Calculated properties

The reaction N-H* + Si(NCO)4 → N-Si(NCO)3* + HNCO on NH2/NH-terminated amorphous Si3N4 (4.3 NH2/nm², 4.3 NH/nm²) (1.16 nm² of surface per supercell) was studied in rev-vdW-DF2//r2SCAN+rVV10 (remark: not checked against measurements; its edge-sharing tetrahedra may be unusually reactive; one patch of a glass that a learned potential made; the slab has a lower form), where its reaction energy before product desorption, relative to the separated reactants equals -1.23 eV, its reaction energy from the separated reactants to the separated products equals -0.73 eV and its desorption energy of the gaseous by-product equals 0.50 eV.